Within DFT-PBEsol, Bi6Sb4SeS [C2/m] (remark: doubtful: the cell and its end members may not have kept one structure) is found to have a mixing enthalpy with respect to Immm Bi₃Sb₂Se and Immm Bi₃Sb₂S of 0.579 meV per atom.